Calculations on a single Mo adatom on Mo(110) with Ag in a quarter of its top layer with r²SCAN+rVV10 (remark: the added element's arrangement is assumed) yield an energy change on exchange with a surface atom of -1.949 eV. Calculations on the reaction Ru(tmm)(CO)3 → Ru(tmm)(CO)2* + CO (Ru(tmm)(CO)3 = tricarbonyl(trimethylenemethane)ruthenium) at a full inhibitor layer of acetic acid (bound by AcOH + OH* → C2H3O2* + H2O; 5.7 per nm²), less one molecule per cell, on wz-CoO(0001) with 5.7 bridging OH nm⁻², as a model of the native oxide on cobalt (A = 1.40 nm², P = 10 Pa) with transition-state theory on optB88-vdW//r²SCAN+rVV10 (remark: not checked against measurements; this method nearly closes the oxide's gap; with estimated vibrations) yield a lg(r_net / s⁻¹) per site, competing pathways excluded, T = 150 °C of -16.1, a lg(r_net / s⁻¹) per site, competing pathways excluded, T = 250 °C of -13.1 and a lg(r_net / s⁻¹) per site, competing pathways excluded, T = 350 °C of -11.1. Calculations on the hydroxylated (111) surface of bixbyite Y₂O₃ with 3.1 bridging OH groups per nm², following adsorption of 3.1 HF per nm² (surface area of 1.94 nm² per cell) with rev-vdW-DF2//r²SCAN+rVV10 (remark: a rebuilt layer, which a real surface needn't reach) yield a modification-induced vacuum level shift, measured against the potential deep inside the slab of -0.40 eV. With optB88-vdW on rev-vdW-DF2 geometries, we obtain for an ordered monolayer of the thiol C7H8S (R-SH → RS* + ½ H2, R = benzyl) on bare Ru(0001) (4.54 molecules per nm², 2 per cell) (remark: not checked against measurements; noisy by about 0.05 eV) a bare-substrate work function of 5.32 eV. Calculations on the electron-induced loss of a singly charged bromine cation from gas-phase GaOBr leaving neutral GaO and 2 free electrons with r²SCAN-D4//ωB97X-D3(BJ) (remark: not checked against measurements) yield a thermochemical onset at 0 K of 15.00 eV. With r²SCAN+rVV10//rev-vdW-DF2, we obtain for CH₂CH* dissociation to CH₂C* + H* on the CoAl(110) surface exposing both Al and Co (remark: the same calculation in rev-vdW-DF2 missed its lab check; the slab's lower magnetic state isn't used) a forward activation barrier from the adsorbed reactant of 0.38 eV. Calculations on the reaction SiH₂(NCO)(g) + e⁻ → SiH(NCO)⁺(g) + H⁻(g) + e⁻ with ωB97M-V//ωB97X-D3(BJ) (remark: not checked against measurements) yield a thermochemical onset at 0 K of 10.43 eV. With HSE06 on r²SCAN+rVV10 geometries, we obtain for α-PbO₂-type TiO₂ with 2 Ge substituted for Ti per 8 formula units (single SQS, relaxed to zero stress) (remark: the same calculation in r2SCAN+rVV10 missed its lab check; these methods wrongly put other TiO2 phases below rutile; the α-PbO2-type cell's phonons weren't tested) an E_rel (rutile reference) of -10.5 meV per formula unit. With DFT (r2SCAN), we obtain for an O atom (bonded to 2 In and 1 Ga at 1.93 to 2.13 Å) in In-Ga-O in the amorphous phase (In:Ga at. ratio 2:1) (melt-quench model no. 1, without defects) (remark: such values missed their lab check; a learned potential made the glass) a ¹⁷O quadrupole coupling C_Q (eQV_zz/h) of 5.43 MHz and an EFG tensor asymmetry of 0.33. Calculations on Cᵢ diffusion in c-boron nitride (path: the lowest for long-range travel, charge +2) with DFT (r2SCAN) (remark: not checked against measurements) yield an energy barrier to migration with the cell volume changed hydrostatically by -1.5% of 1.494 eV, an energy barrier to migration with the cell volume changed hydrostatically by +1.5% of 1.460 eV, an activation energy for migration in the most favorable orientation, (001) biaxial strain of -2% of 1.802 eV, an activation energy for migration in the most favorable orientation, (001) biaxial strain of +2% of 1.520 eV, a migration energy at -1% strain under uniaxial stress along [110], most favorable orientation of 1.587 eV and a migration energy at +1% strain under uniaxial stress along [110], most favorable orientation of 1.403 eV. With rev-vdW-DF2//r²SCAN+rVV10, we obtain for the reaction Ni* + Cl* + HBr(g) → NiBr* + HCl(g) at a top Ni atom (originally bonded to 5 Cl) on NiCl2(10-14) (1.44 nm² cell) (remark: not checked against measurements) a ligand-uptake reaction energy of -0.17 eV. Calculations on AlN (wurtzite) ((0001) film, εxx = εyy = -1%) with DFT (r2SCAN) (remark: the same calculation in r2SCAN+rVV10 missed its lab check) yield a high-frequency relative permittivity ε∞ perpendicular to c of 4.15 and an electronic contribution-only relative permittivity ε∞,33, 3 ∥ c of 4.36. Calculations on the etch step (*O)3SiF + HF(g) → (*O)2SiF2 + *OH (HF breaking the Si-O back bond) on α-cristobalite SiO2(101) with 4.9 F per nm² (1.63 nm² cell) with transition-state theory on r²SCAN+rVV10 (remark: this method missed its lab check on barriers) yield a decadic logarithm of the barrier-crossing frequency per vacant site in s⁻¹ from the gas at 1 Torr and 25 °C of -12.4, a decadic logarithm of the barrier-crossing frequency per vacant site in s⁻¹ from the gas at 1 Torr and 250 °C of -6.0, a decadic logarithm of the barrier-crossing frequency per vacant site in s⁻¹ from the gas at 1 Torr and 600 °C of -2.5, a decadic logarithm of the barrier-crossing rate constant in s⁻¹ from the adsorbed state at 25 °C of -6.8 and a decadic logarithm of the barrier-crossing rate constant in s⁻¹ from the adsorbed state at 250 °C of 1.1. With LC-ωPBE-D3(BJ)/SMD//B3LYP-D4, we obtain for the combined attack of HF and H₃O⁺ in aqueous solution that cleaves the Si–N bond at a Si(OH)-NH vertex of the Si₄(NH)₆ cage (silicon nitride cluster model, H on the other vertices) (with 3 extra waters treated explicitly, 1 mol L⁻¹ preassembled etchant, direct pathway involving no adduct) (remark: this method missed its lab check; the change with temperature is unreliable; ωB97M-V's Si-N barriers are far below those from measured etch rates) a log10 of the pseudo-first-order Eyring rate constant per bond in s⁻¹ at 80 °C and 1 mol/L preassociated etchant of 10.8. With LAK on r²SCAN geometries, we obtain for an O atom (neighbours In at 2.11 Å (which has 5 O), In at 2.13 Å (6 O), In at 2.30 Å (5 O), In at 2.38 Å (6 O); 1.7 Å from the defect) at an O vacancy (charge +2; the missing O was bonded to 3 In; nearest metals In at 2.0 Å, In at 2.3 Å, In at 2.7 Å, In at 3.2 Å and In at 3.3 Å) in In-Zn-O in the amorphous phase (In:Zn at. ratio 5:1) (remark: such values missed their lab check; a learned potential made the glass) a ¹⁷O quadrupole coupling C_Q (eQV_zz/h) of -2.23 MHz and an EFG tensor asymmetry of 0.35. Calculations on Li on Zn's site next to interstitial H in InGaZnO4 (P2/m) (with its cations ordered, net spin 1 μB at charge +1 and 0 μB at charge 0) with DD-r²SCAN (remark: from an extrapolated curve; such values missed their lab check) yield a Franck–Condon energy EFC in final charge state +1, from the ground-state geometry of initial charge state 0 of 1.02 eV and a S (q = +1, from the q = 0 geometry) of 29.